DFT results

1. Li3Sc (No. 71): GGA-PBEsol average distance between Li and its 12 nearest neighbours 3.091 Å